First-principles data

- orthorhombic SrCaZnS3 in Cmcm, no. 63: DFT (r2SCAN) energy of formation -1.9 eV per atom
- rhombohedral B7N5P2 in R3m, no. 160: TASK density of states within about 0.4 eV of the Fermi level 0.048 states/eV per atom
- monoclinic VMo2NbS8 in Cm, no. 8, neutral sulfur-on-molybdenum antisite (site 2 of 2), 24-atom cell: BEEF-vdW density of states within about 0.4 eV of the Fermi level 0.439 states/eV per atom
- rhombohedral Mg2Rh3Ge2 in R-3m, no. 166, neutral germanium-on-rhodium antisite (14-fold site), 28-atom cell: DFT-PBEsol density of states within about 0.4 eV of the Fermi level 0.340 states/eV per atom
- hexagonal SiGe in P-6m2, no. 187, germanium-site tin (site 1 of 3), 1 in 24: DFT-PBEsol substitution energy 0.4 eV
- tetragonal Mo5Pt4 in I4/mmm, no. 139: hybrid DFT (HSE06) density of states within about 0.4 eV of the Fermi level 0.636 states/eV per atom
- tetragonal HfZr2Cu in P4/mmm, no. 123, (110)-oriented surface, 8.9 Å film: HISS calculated band gap 0.0 eV
- TaWS3Te in Cm: r2SCAN+D3(BJ) volume 21 Å³ per atom
- tetragonal Zr4NbC5 in I4/mmm, no. 139: r2SCAN+D3(BJ) density of states within about 0.4 eV of the Fermi level 0.204 states/eV per atom
- Ba2Pt in R-3m, (11-20) surface, 13.5 Å film: SevenNet-l3i5 (machine-learned potential) surface energy 0.3 J/m²
- trigonal WTiC2 in P31m, no. 157, titanium-site niobium (3-fold site), 1 in 9: BEEF-vdW density of states within about 0.4 eV of the Fermi level 0.466 states/eV per atom
- trigonal Ni3PdPt4Bi8 in P-3m1, no. 164: DFT-PBEsol calculated band gap 0.0 eV